DFT results

Within DFT-r2SCAN, CaY5 in Amm2 is found to have a K0 of 36 GPa. Sc3Zr3IrTe2 in P-62m was studied in DFT-r2SCAN, where its width of the hyperbolic region equals 0.00 eV and its mean imaginary dielectric constant ε₂ due to interband transitions at wavelengths of 800 to 2500 nm equals 36. Au2ZrGe in P4/mmm was studied in DFT-r2SCAN (remark: metallic, and in good metals electrons carry most of the heat), where its B/G ratio equals 3.39, its compressional wave velocity equals 3.84 km s⁻¹, its shear wave velocity equals 1.76 km s⁻¹, its average speed of sound equals 1.99 km s⁻¹, its θ_Debye equals 224 K and its minimum lattice contribution to the thermal conductivity equals 0.59 W/m·K. Au2GaSn in Pmmn was studied in DFT-r2SCAN, where its average Bader charge of Au equals -0.68 e, its average Bader charge of Ga equals 0.67 e and its average Bader charge of Sn equals 0.69 e. K3Ni2SbO6 in C2/m was studied in DFT-HSE06, where its calculated electronic band gap equals 4.23 eV. MnCr2SnO6 in R3 was studied in r2SCAN+U, where its K0 equals 198 GPa. Ca2PtGe2 in C2/m was studied in DFT-r2SCAN, where its plasma frequency equals 3.38 eV, its rms electron group velocity at EF equals 5.41 ×10⁵ m/s, its ρ·λ equals 24.8 ×10⁻¹⁶ Ω m², its smallest principal plasma frequency equals 1.94 eV, its plasma frequency along the direction where it is highest equals 4.59 eV and its resistivity–mean free path product along the best axis equals 14.0 ×10⁻¹⁶ Ω m². Within DFT-r2SCAN, Ba3Au3Zn8 in Immm is found to have a plasma frequency of 3.63 eV, an rms electron group velocity at EF of 5.29 ×10⁵ m/s, a ρ·λ of 22.2 ×10⁻¹⁶ Ω m², a smallest principal plasma frequency of 2.46 eV, a plasma frequency along the direction where it is highest of 4.38 eV and a resistivity–mean free path product along the best axis of 16.7 ×10⁻¹⁶ Ω m². Within r2SCAN+rVV10, RbK2YI6 in R3 is found to have a formation energy from the elements of -1.64 eV/atom. NaBaPdH3 in P63/mmc was studied in DFT-r2SCAN, where its hole effective mass in the ab plane equals 0.76 m_0 and its mh* (∥ c) equals 1.4 m_0. RbSrBr2Cl in Cmcm was studied in r2SCAN+rVV10, where its energy separation between the two highest valence bands equals 0.04 eV. Ca4MgPd5 in P4/mmm was studied in DFT-r2SCAN, where its unscreened Drude plasma frequency ħω_p equals 4.92 eV, its minimum Drude plasma frequency over polarization directions equals 4.60 eV, its lowest plasmon frequency equals 9.45 eV, its −ε1/ε2 at 633 nm equals 1.4, its solar absorptance at zero transmittance equals 29 % and its T_vis of a 10 nm film equals 48 %.